First-principles data

According to LAK ΔSCF on r2SCAN geometries, an O atom (neighbours Ga at 1.88 Å (which has 4 O), Ga at 1.92 Å (5 O), In at 2.11 Å (4 O); 3.41 Å from the defect) at an O vacancy (charge 0; the missing O was bonded to 2 In and 2 Zn; nearest metals In at 1.8 Å, In at 2.2 Å, Zn at 2.5 Å and Zn at 2.6 Å) in a-InGaZnO4 at a low density of 5.24 g/cm³ (remark: not checked against measurements; a learned potential made the glass) has an oxygen 1s core-level binding energy minus its mean value in the film without defects of -0.15 eV.